First-principles data

At the r2SCAN level, Zr2Nb2C3 (R-3m) shows a formation energy of -0.74 eV per atom.